Calculated properties

When the Sr_Hf–Ti_Hf complex in monoclinic HfO2 in P2_1/c, No. 14 (charge -1, spin 1/2, about C1 symmetry, nucleus: Sr with 7 O at 2.27 to 2.55 Å, part of the defect, 4.45 Å from the atom with the most spin) is calculated with r2SCAN on HSE06 geometries (remark: this charge is never the stable one; the isotropic part lacks core polarization), the isotropic hyperfine interaction constant A_iso for ⁸⁷Sr is -11.4 MHz and the ⁸⁷Sr anisotropic hyperfine coupling b (A∥ = a + 2b) is -2.33 MHz.